{"compound": "anion-doped polar o-Hf0.5Zr0.5O2 with 3.12% of the anion sites occupied by N and 1.56% of the O sites vacant as charge compensation", "system": "film constrained in plane to the (111) net of the polar phase, biaxially strained by +2%, own lowest-energy orientation, alloy modeled by one Hf16Zr16O61N2 SQS", "method": "DFT-LDA", "remark": "not checked against measurements", "energy referenced to the polar Pca21 film [meV per formula unit]": 0.0}
{"compound": "P21/c monoclinic phase of ZrO2 with Tm dopants at 18.8% of cation sites and charge-neutralizing O vacancies at 4.69% of sites", "system": "unstressed, disorder represented by a single Zr26Tm6O61 quasirandom cell", "method": "DFT-LDA", "remark": "not checked against measurements; the polar phase is strongly distorted; the monoclinic phase is strongly distorted", "relative energy (polar Pca2_1 phase = 0) [meV per formula unit]": -5.7}
{"compound": "bare, unpassivated (110) GaAs", "system": "Ta atom (bonded to 5 Cl, and to As of the surface) of intact adsorbed TaCl5, surface coverage 0.74 nm⁻²", "method": "PBEsol ΔSCF on r2SCAN+rVV10 geometries", "remark": "its lab check passed, but had no case like this; its calibration, in a metal, may not carry over; less sure, as electrons probably drifted into a level that the hole pulls down; less sure for a transition metal in a compound", "Ta 4f7/2 binding energy (referenced to the vacuum level of the adsorbate-free surface, calibrated to one measured line) [eV]": 30.50}
{"compound": "OZn", "system": "Li_Zn–N_O pair, charge -1, spin 1/2, about C3v symmetry, nucleus: O with 4 Zn at 1.95 to 1.99 Å, 3.28 Å from the atom with the most spin, mean of 6 alike", "method": "HSE06 hybrid DFT", "¹⁷O A-tensor eigenvalue of smallest magnitude [MHz]": 1.81, "intermediate-magnitude principal value of the ¹⁷O hyperfine tensor [MHz]": 2.14, "principal component of A(¹⁷O) with the largest absolute value [MHz]": 2.32, "A_iso^core(¹⁷O) [MHz]": -0.14}
{"compound": "monoclinic P21/c phase of ZrO2 with 3.12 cat.% Sr, a compensating O-vacancy site fraction of 1.56% and an uncompensated one of 3.12%", "system": "unstressed, disorder represented by a single Zr31SrO61 quasirandom cell", "method": "DFT-LDA", "remark": "not checked against measurements", "pseudocubic short-axis length [angstrom]": 5.081, "middle pseudocubic lattice parameter [angstrom]": 5.194, "long-axis lattice parameter of the pseudocubic cell [angstrom]": 5.223}
{"compound": "InP", "system": "Si_In–V_P pair, charge +1, Cs symmetry, local vibrational mode: the highest of 5", "method": "PBEsol at r2SCAN's lattice", "harmonic wavenumber for a supercell of 64 lattice sites with single-k-point sampling [cm^-1]": 414}
{"compound": "gaseous FeCl", "system": "name: iron monochloride", "method": "G0W0@ωB97X-D3(BJ)//ωB97X-D3(BJ)", "remark": "not checked against measurements; a ground state's spin is unsure", "EB of occupied level 1 (numbered from the HOMO, degenerate levels grouped) [eV]": 8.1, "EB of occupied level 2 (numbered from the HOMO, degenerate levels grouped) [eV]": 10.4, "EB of occupied level 3 (numbered from the HOMO, degenerate levels grouped) [eV]": 11.3, "EB of occupied level 4 (numbered from the HOMO, degenerate levels grouped) [eV]": 11.4, "EB of occupied level 5 (numbered from the HOMO, degenerate levels grouped) [eV]": 12.4, "EB of occupied level 6 (numbered from the HOMO, degenerate levels grouped) [eV]": 12.6}
{"compound": "splitting of surface-bound SiH2I2 into adsorbed SiHI2 and one hydrogen adatom on the silicon-terminated (10-12) face of NbSi2 precovered with 9.1 chlorine atoms per square nanometer", "system": "1.53 nm² surface supercell", "method": "harmonic transition-state theory on RPBE//rev-vdW-DF2", "remark": "the surface itself rearranges; the layer rearranges into a lower form than its reference; it may split as it lands; the layer has a lower arrangement that the search missed; counts from the reactant's rearranged layer; the top may be too high, as its layer is in a higher form than the reactant's; the search may have missed a lower arrangement of the layer; may include a further rebuilding of the surface; the reactant is unbound in this method, so this means little", "log10 k_fwd (s⁻¹) at 200 °C": -13.2, "log10 k_fwd (s⁻¹) at 300 °C": -8.6, "log10 k_fwd (s⁻¹) at 400 °C": -5.3}
{"compound": "In-Zn-O in the amorphous phase (In:Zn at. ratio 1:3)", "system": "Zn atom (bonded to 4 O; 3.75 Å from the defect) at interstitial H (charge -1; as H on metal; nearest metals Zn at 1.6 Å, Zn at 1.7 Å, Zn at 2.8 Å, Zn at 3.1 Å and Zn at 3.2 Å)", "method": "HSE06 on r2SCAN geometries", "remark": "such values missed their lab check; a learned potential made the glass; usually not the lowest form at this charge; includes a lasting rearrangement of the glass", "nuclear quadrupole coupling constant C_Q of ⁶⁷Zn [MHz]": 21.1}
{"compound": "Mo substituting for Al at the (211) twin boundary in θ-CuAl2", "system": "1.36 solute atoms per nm²", "method": "GGA-PBEsol", "remark": "not checked against measurements; may include another fault beside the boundary", "segregation energy at the most favorable site relative to the corresponding bulk CuAl2 site, negative if segregating [eV]": -0.87}
{"compound": "Si36F8O68 model of FSG (SiOF) containing 7 atom % F", "system": "reaction Si-O + H2S → Si-SH + H-O of one molecule with one Si-O bond, at one 1.59 Å bond picked as typical, with the attacked Si bonded to 1 F and 3 O, and the leaving O to 2 Si at an angle of 153° to the bond", "method": "PBE0-D3(BJ) on r2SCAN+rVV10 geometries", "remark": "not checked against measurements; the glass is a bond-switching model", "encounter complex energy relative to the infinitely separated molecule and glass [eV]": -0.28}
{"compound": "tetragonal O3SrTi", "system": "Al_Ti–Mg_Ti pair, charge -1, atom: O with 1 O at 1.54 Å, 1 Al at 1.87 Å and 2 Sr at 2.45 to 2.46 Å, 1.9 Å from the defect", "method": "HSE06 ΔSCF on r2SCAN geometries", "remark": "such values missed their lab check", "O 1s XPS chemical shift vs. the equivalent site in the defect-free crystal [eV]": 2.71, "O 1s core-level shift with respect to the site-averaged pristine bulk value [eV]": 2.72}
{"compound": "hydroxylated monoclinic HfO2 (-111) facet with 2.3 terminal OH and 2.3 μ-OH groups per nm²", "system": "surface O atom (bonded to H and Hf, and to Cr of the adsorbate; accepting an H bond from O; 0.1 Å above the adsorbate-free surface's top heavy atom) beside the adsorbed product of the step Cr(CO)6 → Cr(CO)5* + CO, surface coverage 0.76 nm⁻²", "method": "r2SCAN on r2SCAN+rVV10 geometries", "remark": "the product may have lower forms", "Bader charge on O in the ground state [e]": -1.30, "O Bader charge (core-hole state, incl. hole charge) [e]": -0.85}
{"compound": "otherwise uncovered (110) surface of GaSb", "system": "reaction AsH2* + H* → AsH* + H2(g) (elimination from an adsorbed fragment; the group's H leaves with the other site's H) at two bonded surface atoms (Ga-AsH2 and Sb-H), surface cell area 1.58 nm²", "method": "HSE06-D3(BJ)//r2SCAN+rVV10", "remark": "not checked against measurements; the path's product lies well above the lowest", "ΔE to the non-interacting products (reaction energy) [eV]": 0.56, "ΔE(ads. products), pre-desorption reaction energy [eV]": 0.49, "product desorption energy [eV]": 0.07}
{"compound": "amorphous InGaZnO4 with 6.9 OH per nm²", "system": "band of the rock of CH3 bonded to N (the 3rd highest in wavenumber of 4 such; one mode per cell) at the reacting site before the step O-H* + O-SiMe2(NMe2)* → (O)2SiMe2* + HNMe2 (earlier: SiMe2(NMe2)2 binds at O-H and loses NMe2 as HNMe2), 1.2 nm² cell", "method": "GGA-PBEsol", "remark": "not checked against measurements; one small patch, and a learned potential made the glass", "integrated IR absorption intensity per cell, polarised along the surface normal [km/mol]": 3.9}
{"compound": "the transition state of the gas-phase ligand exchange InHCl2 + SiH4 → InH2Cl + SiH3Cl", "system": "singlet path", "method": "ωB97X-D3(BJ)", "absolute value of the imaginary frequency [cm^-1]": 359, "bond length d_In–Si of the additional bond between the two reacting species [angstrom]": 3.10, "Mayer bond order of the additional In–Si bond between the two reactants": 0.18, "Hirshfeld charge of the first reactant fragment [e]": 0.01}
{"compound": "clean iridium (111) surface", "system": "ordered monolayer of the carboxylic acid C12H24O3 (R-COOH → RCOO* + ½ H2, R = 11-hydroxyundecyl), grafting density 3.93 molecules/nm², 1 per simulation cell", "method": "r2SCAN+rVV10 on rev-vdW-DF2 geometries", "remark": "not checked against measurements; a thicker slab probably binds a little more strongly", "grafting energy per molecule from the vapour onto the ungrafted surface (favourable when negative) [eV]": -1.87}
{"compound": "bare Rh(111)", "system": "surface Rh atom (bonded to 9 Rh, and to C of the adsorbate; 0.1 Å above the adsorbate-free surface's top heavy atom; one of 6 alike) beside the adsorbed product of the step Co(C5H5)(CO)* → Co(C5H5)* + CO* (earlier: CoCp(CO)2 dissociates at its bond to CO), coverage 1.01 per nm²", "method": "r2SCAN+rVV10", "remark": "may be in another magnetic state; the product may have lower forms", "lower end of the Rh–Rh bond-length range [angstrom]": 2.65, "longest Rh–Rh bond length [angstrom]": 2.73, "Rh–C(ads) bond length [angstrom]": 2.07}
{"compound": "amorphous Hf2Si2O5N2", "system": "reaction Si-N + H2 → Si-H + H-N of one molecule with one Si-N bond, at one 1.74 Å bond picked as typical, with the attacked Si bonded to 1 O and 3 N, and the leaving N to 2 Si and 1 Hf at angles of 91° and 138° to the bond", "method": "r2SCAN+rVV10", "remark": "barely checked against measurements; a learned potential made the glass; other bonds change too; probably about 0.2 eV too low, to judge by coupled cluster on molecules; the search is unsure in glasses with a metal; the attacked bond doesn't fully break", "transition-state energy relative to the gas-phase molecule and pristine glass [eV]": 2.61, "ΔE‡ relative to the molecule's lowest minimum beside the bond [eV]": 2.84}
{"compound": "gaseous SnMe2(iPr)", "system": "name: isopropyldimethyltin", "method": "binary-encounter-Bethe (BEB) theory on G0W0 levels//ωB97X-D3(BJ)", "remark": "not checked against measurements", "electron impact energy at maximum σ_ion [eV]": 66}
{"compound": "Be/Sn co-substituted GaN in the layered hexagonal phase, kept flat, with cation-site fractions of 12.5% and 12.5%, respectively", "system": "unstressed, disorder represented by a single Ga36Be6Sn6N48 quasirandom cell", "method": "r2SCAN+rVV10", "ECN(Ga)": 3.4, "mean interatomic distance from Ga to its bonded neighbors [angstrom]": 1.928, "ECN(Sn)": 4.1, "mean interatomic distance from Sn to its bonded neighbors [angstrom]": 2.054, "ECN(Be)": 3.0, "mean interatomic distance from Be to its bonded neighbors [angstrom]": 1.754}
{"compound": "AlN", "system": "Li_Al–H_i pair, charge +1, spin 1, about Cs symmetry, nucleus: Al with 4 N at 1.87 to 1.90 Å, 1.9 Å from the atom with the most spin, mean of 4 alike", "method": "r2SCAN on HSE06 geometries", "remark": "the ground state is unsure", "e²qQ/h of ²⁷Al [MHz]": 3.77, "integrated spin magnetization in the atom's Voronoi volume [electrons]": -0.004}
{"compound": "the aqueous oxidation of the In-P bond of In(OH)2(H2O)-PH2 (a cluster model of InP) by Br2", "system": "3 further explicit waters, etchant at 1 mol/L, multistep oxidation", "method": "r2SCAN-D4/SMD//B3LYP-D4", "remark": "this method missed its lab check; no saddle was found, so a constrained structure stands in for it; includes the metal's uptake of water; the metal may hold too few waters", "ΔG_rel of the first saddle point vs. separated reactants, new P-Br bond with Br-Br breaking, 25 °C [kJ/mol]": 9.0}
{"compound": "Ti-terminated C49 TiSi2(010) / 7 atomic planes of Ta-terminated rock-salt TaN(111) / Ti-terminated C49 TiSi2(010) junction", "system": "lowest layer named first, shared in-plane supercell holding 8:12:8 surface cells, peak strain 2.9%, angle between close-packed rows across the lower interface 11°, across the upper 11°", "method": "PBEsol + Landauer transport", "remark": "the same calculation in r2SCAN missed its lab check on sharp joins of pure metals; an idealized interface; may not be converged", "specific resistance [fΩ m²]": 13.8, "mean reflection coefficient for electrons [%]": 76.2, "areal Landauer conductance [×10¹⁵ S/m²]": 0.05535}
{"compound": "single P adatom on the Pt(100) surface", "method": "RPBE", "remark": "the same calculation in r2SCAN+rVV10 missed its lab check on barriers", "lowest-barrier direction's hop activation energy [eV]": 1.258}
{"compound": "gas-phase oxygen transfer Mo(EtCp)2 + N2O → MoO(EtCp)2 + N2", "method": "ωB97X-D3(BJ)", "length of the new molybdenum–oxygen bond in the first reaction product [angstrom]": 1.70, "Mayer's bond order for the new molybdenum-oxygen bond in the first-listed product": 1.97, "first product's Hirshfeld charge on molybdenum [e]": 0.52}
{"compound": "a-In–Ga–Zn–O with cation ratio In:Ga:Zn = 2:1:3", "system": "O atom (neighbours Ga at 1.82 Å (which has 4 O), Zn at 1.97 Å (4 O), In at 2.19 Å (5 O)), quenched, defect-free, sample ID 4, 1 eV broadening applied, energy calibrant: measured ZnO peak", "method": "r2SCAN with a full core hole", "remark": "such values missed their lab check; a learned potential made the glass", "oxygen K-edge photoabsorption onset (defined by σ reaching 0.25 Mb) [eV]": 531.66, "spectral centroid Ec of the oxygen K-edge absorption in the range 528 to 548 eV [eV]": 538.42, "energy of the 1st of 4 peaks in the oxygen K-edge X-ray absorption spectrum [eV]": 532.9, "O K-edge photoabsorption peak location (no. 2 of 4) [eV]": 537.3, "O K-edge XANES peak position (peak 3 of 4) [eV]": 544.0, "O K-edge NEXAFS peak position (4th of 4) [eV]": 546.2}
{"compound": "ZnEt2 adsorbed on β-Si3N4(0001) with 6.0 Cl and 6.0 NH per nm²", "system": "coverage 0.67 per nm², reacted: split into ZnC2H5Cl (with Cl from the surface, unbound) and C2H5 (on Si), 1 Zn-C bond opened", "method": "RPBE-D3//r2SCAN+rVV10", "remark": "not checked against measurements; other products may be lower", "reactive adsorption energy from the gas (negative if exothermic) [eV]": -1.02}
{"compound": "hexafluorobutadiene adsorbed on bare hexagonal La2O3(0001)", "system": "coverage 0.83 per nm², reacted: split into 3 × F (on La) and C4F3 (on La and O), 3 C-F bonds opened", "method": "RPBE-D3//r2SCAN+rVV10", "remark": "not checked against measurements; other products may be lower", "reactive adsorption energy from the gas (negative if exothermic) [eV]": -4.59}
{"compound": "HfO4Si", "space_group": "I4_1/amd, no. 141", "system": "N_O–Ti_Hf pair, charge state -1", "method": "r2SCAN meta-GGA", "remark": "such values missed their lab check, which had only other elements; the frozen core may make Hf's shifts 10 to 20% too large", "initial-state chemical shift of the hafnium 4f binding energy for one atom 2.7 Å from the centre of the defect, referenced to the perfect lattice [eV]": -0.50, "initial-state chemical shift of the hafnium 4f binding energy for one atom 4.6 Å from the centre of the defect, referenced to the perfect lattice [eV]": -0.46}
{"compound": "single-layer SnS2 capped with an oppositely oriented MgCl2 monolayer in the AbC BaC arrangement", "system": "stacking listed bottom to top, anions in uppercase, layers strained to a common in-plane lattice constant", "method": "HSE06-D3(BJ) on r2SCAN+rVV10 geometries", "remark": "not checked against measurements", "electrostatic potential jump from the vacuum below to the vacuum above [mV]": 78.7}
{"compound": "CTi", "space_group": "Fm-3m, no. 225", "system": "Ca_Ti center", "method": "r2SCAN meta-GGA", "remark": "not checked against measurements", "Ca impurity formation energy, referenced to bulk Ca and bulk Ti [eV]": 5.69}